Calculated properties

GeSi3O8 (space group P312), P312 atomic arrangement with 50% mixed pairs; DFT (PBE) (remark: doubtful: it includes the strain energy of another functional's geometry); energy relative to the P3 order 0.290 meV/atom